We ran HSE06 on r²SCAN geometries on an H atom (neighbours In at 1.86 Å (which has 4 O), Zn at 1.87 Å (3 O), In at 2.27 Å (6 O); nearest O at 2.41 and 2.47 Å) at interstitial H (charge -1; as H on metal; nearest metals In at 1.9 Å, Zn at 1.9 Å, In at 2.3 Å, Ga at 3.1 Å and In at 3.3 Å) in amorphous InGaZnO4 of low density (4.75 g/cm³) (remark: such values missed their lab check, which had only other elements; a learned potential made the glass; usually not the lowest form at this charge; includes a lasting rearrangement of the glass) and found that its quadrupole coupling C_Q of ²H is 0.035 MHz and its field-gradient asymmetry η is 0.64. We ran HSE06 on O-site S in HfZrO₄ (space group Pc, no. 7) (ordered alloy, ground-state structure in each charge state) (remark: not checked against measurements) and found that its change in formation energy at a hydrostatic volume change of -1.5% (charge 0) is 190 meV, its change in formation energy at a hydrostatic volume change of +1.5% (charge 0) is -187 meV, its change in formation energy at -2% biaxial strain in the (001) plane (charge 0) is 457 meV, its change in formation energy at +2% biaxial strain in the (001) plane (charge 0) is -418 meV, its change in formation energy at -1% strain under uniaxial stress along [100] (charge 0) is 74 meV and its change in formation energy at +1% strain under uniaxial stress along [100] (charge 0) is -70 meV.